{"formula": "CaZn", "sg": "Pm-3m, no. 221", "xc": "PBEsol+SOC", "density of states within about 0.4 eV of the Fermi energy [states/eV per atom]": 0.665}
{"formula": "TaWNb2S8", "sg": "P3m1", "xc": "r2SCAN+rVV10", "density of states within about 0.4 eV of the Fermi energy [states/eV per atom]": 0.505}
{"formula": "Ru₃RhSn₈", "sg": "P422, no. 89", "xc": "r²SCAN", "density of states within about 0.4 eV of the Fermi energy [states/eV per atom]": 0.527}
{"formula": "Sc₂BiTe", "sg": "C2/m, no. 12", "xc": "vdW-DF-cx", "density of states within about 0.4 eV of the Fermi energy [states/eV per atom]": 0.620}
{"formula": "CuSb₂", "sg": "Pnnm, no. 58", "xc": "HSE06", "density of states within about 0.4 eV of the Fermi energy [states/eV per atom]": 0.407}
{"formula": "HfSi₆C₂Ge₅", "sg": "R3m, no. 160", "xc": "PBEsol", "density of states within about 0.4 eV of the Fermi energy [states/eV per atom]": 0.156, "modulus of rigidity (Hill average) [GPa]": 40.56, "polycrystalline Young's modulus (Hill) [GPa]": 106.6, "C11 [GPa]": 152.4, "C12 [GPa]": 59.04, "C13 [GPa]": 63.88}
{"formula": "Ta₂Re₂S₇Se", "sg": "P3m1, no. 156", "xc": "r2SCAN-L", "density of states within about 0.4 eV of the Fermi energy [states/eV per atom]": 0.618, "spin polarization ratio near the Fermi energy [%]": 15.93, "highest spin magnetic moment among all atomic sites [μB]": 0.688}
{"formula": "antiperovskite Ti₃AlC", "xc": "HSE06", "density of states within about 0.4 eV of the Fermi energy [states/eV per atom]": 0.448}
{"formula": "Cr₂MoRh₆Pt₃", "sg": "C2/m, no. 12", "xc": "r²SCAN", "density of states within about 0.4 eV of the Fermi energy [states/eV per atom]": 0.964, "spin polarization ratio near the Fermi energy [%]": 34.56, "highest Γ-point phonon frequency of the simulation cell [cm-1]": 241.9, "highest spin magnetic moment among all atomic sites [μB]": 3.019}
{"formula": "L10 ZnPt", "xc": "HSE06", "density of states within about 0.4 eV of the Fermi energy [states/eV per atom]": 0.169, "highest Γ-point phonon frequency of the simulation cell [cm-1]": 214.6}
{"formula": "In₃Bi₂", "sg": "C2/m, no. 12", "xc": "HSE06", "density of states within about 0.4 eV of the Fermi energy [states/eV per atom]": 0.346}
{"formula": "Ni4Ag", "sg": "C2/m", "xc": "r2SCAN+rVV10", "density of states within about 0.4 eV of the Fermi energy [states/eV per atom]": 1.074, "spin polarization ratio near the Fermi energy [%]": -71.75, "highest spin magnetic moment among all atomic sites [μB]": 0.824}